[r2SCAN meta-GGA] Sc2Se3O9 (P6_3/m): average QTAIM atomic volume of Sc = 8.6 Å^3, average QTAIM atomic volume of Se = 18.2 Å^3, average QTAIM atomic volume of O = 16.3 Å^3
[r2SCAN shifted to the HSE06 gap] RhCaLiF6 (P-31c): optical absorption edge at 1 μm⁻¹ (direct transitions only) = 4.77 eV, calculated absorption onset relative to the band gap = 0.03 eV, optical absorption edge at 10 μm⁻¹ (direct transitions only) = 7.83 eV, direct-transition absorption coefficient α(589 nm) = 0.00 per μm, ideal solar cell efficiency for a 0.5 μm thick absorber with direct absorption only = 0.0 %
[r2SCAN meta-GGA] ZnZrLa2 (P4mm): unsigned quadrupole coupling constant (QCC) of Zn = 2.83 MHz, highest nuclear quadrupole resonance frequency of zinc = 0.849 MHz
[r2SCAN meta-GGA] Ag6ScSi2 (P4/mmm): λ_dip (reflectance) = 570 nm, minimum reflectance of the dip = 52 %
[r2SCAN+rVV10 shifted to the HSE06 gap] HfCdCs2S4 (Fddd): index of refraction along a at a wavelength of 589 nm = 2.12, refractive index n_b at 589 nm = 2.06, refractive index for 589 nm light polarised parallel to the c-axis = 2.03
[r2SCAN meta-GGA] GaCu2Ni5 (I4/mmm): interband imaginary permittivity ε″ at 0.5 eV = 74, interband imaginary permittivity ε″ at 0.75 eV = 73, interband imaginary permittivity ε″ at 1 eV = 59, interband imaginary permittivity ε″ at 1.25 eV = 39, interband imaginary permittivity ε″ at 1.5 eV = 32, interband imaginary permittivity ε″ at 2 eV = 20
[r2SCAN meta-GGA] Nd2PrCe3N6 (C2/m): d_NN(Ce–N) = 2.50 Å, d_NN(Nd–N) = 2.60 Å, d_NN(Pr–N) = 2.61 Å
[r2SCAN+rVV10] Hg2RbCs2Br7 (I4/mmm): energy above the hull (EAH) = 22 meV per atom, cohesive energy (E_coh) = 2.49 eV per atom, theoretical density = 5.01 g/cm3, ΔE_f with SOC = -1.295 eV per atom
[r2SCAN meta-GGA] SrBa2 (Cm): net magnetization = 0.02 μ_B/atom
[r2SCAN+rVV10 shifted to the HSE06 gap] RbLaSiSe4 (P21): long-wavelength index of refraction = 2.30, high-frequency dielectric constant = 5.30, refractive index at a wavelength of 589 nm = 2.43, long-wavelength Δn = 0.090, refractive-index anisotropy at 589 nm = 0.121, ν_d = 13
[r2SCAN meta-GGA] InPd5Mg6 (Immm): E_form = -0.62 eV per atom
[r2SCAN meta-GGA] GaInMgY (Pmmm): plasma frequency = 5.28 eV, RMS Fermi velocity = 8.99 ×10⁵ m/s, ρ·λ = 16.6 ×10⁻¹⁶ Ω m², smallest principal plasma frequency = 5.20 eV, largest principal plasma frequency = 5.36 eV, product of bulk resistivity and mean free path (ρ_0λ) along the optimal axis = 15.8 ×10⁻¹⁶ Ω m²
[r2SCAN meta-GGA] Al4Mg8Sr (I4/mmm): interband imaginary permittivity ε″ at 0.5 eV = 111, interband imaginary permittivity ε″ at 0.75 eV = 83, interband imaginary permittivity ε″ at 1 eV = 63, interband imaginary permittivity ε″ at 1.25 eV = 49, interband imaginary permittivity ε″ at 1.5 eV = 37, interband imaginary permittivity ε″ at 2 eV = 21
[r2SCAN meta-GGA] Sn4Ir2Ba (Pnma): Ba 5d partial density of states at the Fermi level per eV per Ba atom = 0.24, Ir 5d partial density of states at the Fermi level per eV per Ir atom = 0.30, Sn 5s partial density of states at the Fermi level per eV per Sn atom = 0.037, Sn 5p partial density of states at the Fermi level per eV per Sn atom = 0.25
[r2SCAN+rVV10 shifted to the HSE06 gap] Mo2RuTe4 (P-1): long-wavelength index of refraction = 4.72, high-frequency dielectric constant = 22.3, refractive index at a wavelength of 589 nm = 4.18, long-wavelength Δn = 0.468, refractive-index anisotropy at 589 nm = 0.401, optical absorption edge at 1 μm⁻¹ (direct transitions only) = 0.47 eV
[r2SCAN+U] monoclinic trirutile Ta2CrO6: average partial charge on chromium by Bader partitioning = 1.62 e, average partial charge on tantalum by Bader partitioning = 3.03 e, average partial charge on oxygen by Bader partitioning = -1.28 e
[r2SCAN meta-GGA] Sn4Au3Li (P6_3mc): absorption cross section per unit volume of a small sphere in water from 400 to 700 nm = 12 μm²/μm³, absorption cross section per unit volume of a small sphere in water from 700 to 1350 nm = 3.1 μm²/μm³
[r2SCAN meta-GGA] Mg2Zn2Ga3 (C2/m): Re(ε) at 633 nm = -27, optical dielectric constant (imaginary part, 633 nm) = 27
[r2SCAN meta-GGA] MoLaN3 (P4mm): calculated bandgap energy = 0.00 eV
[r2SCAN meta-GGA] ScCo2As2 (P4/nmm): g(E_F) = 0.49 per eV per atom
[r2SCAN meta-GGA] AlAu2Ti3 (P4/mmm): Ti 3d partial density of states at the Fermi level per eV per Ti atom = 0.84, Au 5d partial density of states at the Fermi level per eV per Au atom = 0.12, Al 3p partial density of states at the Fermi level per eV per Al atom = 0.13
[r2SCAN meta-GGA] Al5ZnRh4 (P4/mmm): absorption cross section per unit volume of a small sphere in water from 400 to 700 nm = 18 μm²/μm³, absorption cross section per unit volume of a small sphere in water from 700 to 1350 nm = 5.5 μm²/μm³
[r2SCAN meta-GGA] Au5Zr (P-62m): plasma frequency = 5.15 eV, RMS Fermi velocity = 5.14 ×10⁵ m/s, ρ·λ = 11.3 ×10⁻¹⁶ Ω m², smallest principal plasma frequency = 5.12 eV, largest principal plasma frequency = 5.20 eV, product of bulk resistivity and mean free path (ρ_0λ) along the optimal axis = 10.3 ×10⁻¹⁶ Ω m²
[r2SCAN+rVV10 shifted to the HSE06 gap] LaSb3S6 (P2_1/m): long-wavelength index of refraction = 2.98, high-frequency dielectric constant = 8.91, refractive index at a wavelength of 589 nm = 3.43, long-wavelength Δn = 0.308, refractive-index anisotropy at 589 nm = 0.509, optical absorption edge at 1 μm⁻¹ (direct transitions only) = 1.98 eV